Compound & Space group & Case & Method & Remark & Result \\
\hline
NbVSb4 & Cm & (010) surface, 5.4 Å film & PBEsol & - & density of states within about 0.2 eV of the Fermi level 0.774 states/eV per atom \\
Sr2IrGaO6 & C2/m & - & r2SCAN & - & lattice constant a 9.593 Å; lattice constant b 5.523 Å; lattice constant c 5.593 Å; density 7.349 g/cm³; mean distance to the nearest neighbour 2.081 Å; β of the conventional cell 125.6 ° \\
CaRh2Al2 & P4/mbm & (100) surface plane, 11.1 Å thick & HSE06 & - & work function 4.4 eV \\
BiSb3S3Te3 & - & Ge atom occupying a Bi lattice site in a sheet, 1 out of 4 & HSE06 & doubtful: a missing or small moment may come from starting with too little spin, or none & calculated widest gap near the Fermi level 0.826 eV; calculated gap between filled and empty levels 0.000 eV \\
TbZrSb & I4/mmm & - & PBEsol & - & calculated band gap 0.0 eV \\
CaCo2BP & I4mm & Fe substituting for Co, 1 in 10 & SevenNet-0 (machine-learned potential) & - & substitution energy 0.2 eV \\
RhSbSe4 & C2/m & sheet, 2 layers & HSE06+D3 & - & ionization potential 6.1 eV \\
PbSe2 & I4/mcm & (100) surface plane, 6.4 Å thick & HSE06 & - & calculated smallest direct gap 0.653 eV \\